Q: What does r²SCAN give for an O atom (bonded to 4 In; 3.62 Å from the defect) at an O vacancy holding one H (charge +1; as H on metal; the missing O was bonded to 1 In and 2 Zn; nearest metals Zn at 1.5 Å, Zn at 1.6 Å, In at 2.5 Å, Ga at 2.9 Å and Zn at 3.4 Å) in InGaZnO₄ in a low-density amorphous state at 5.53 g/cm³ (remark: not checked against measurements; a learned potential made the glass; without the cell's charged background, about 0.2 eV higher per unit of positive charge; with the core hole its sign may differ)?
A: The initial-state O 1s binding-energy shift (relative to its element's mean in the defect-free film) is -0.01 eV and the initial-state O 1s binding-energy shift (relative to the same atom without the defect) is 0.12 eV.

Q: What does r²SCAN give for an O atom (bonded to 2 In and 1 Zn; 2.89 Å from the defect) at an O vacancy holding one H (charge -1; as H on metal; the missing O was bonded to 2 Ga and 1 Zn; nearest metals Ga at 1.7 Å, Ga at 1.9 Å, Zn at 2.4 Å, Ga at 2.6 Å and Ga at 3.7 Å) in amorphous In-Ga-Zn oxide (In:Ga:Zn = 2:1:1) (remark: not checked against measurements; a learned potential made the glass; the structure isn't a minimum in HSE06; metals trap two of the electrons, and in HSE06 such forms are almost never as stable as charge +1; without the cell's charged background, about 0.2 eV higher per unit of positive charge; with the core hole its sign may differ)?
A: The initial-state O 1s binding-energy shift (relative to its element's mean in the defect-free film) is -0.44 eV and the initial-state O 1s binding-energy shift (relative to the same atom without the defect) is 0.00 eV.